Simulation summary

Calculations on Co substituting for V in VSe in Cmcm (1 in 16) with MACE-MPA-0 (machine-learned potential) (remark: doubtful) yield a substitutional energy of -0.22 eV. Calculations on a Se_P center in a sheet of GeP (substitution level 1/24) with N12 (remark: doubtful: it includes the strain energy of another functional's geometry) yield a substitutional energy of 0.56 eV.